Q: What does DFT-PBEsol give for the (110) facet of MgNi2Sb (Fm-3m) (8.6 Å thick film)?
A: The theoretical VBM–CBM gap is 0.00 eV.

Task: estimate the DFT-HSE06 result for CaEuFe4Si4 (Cmmm).
Answer: theoretical VBM–CBM gap 0.00 eV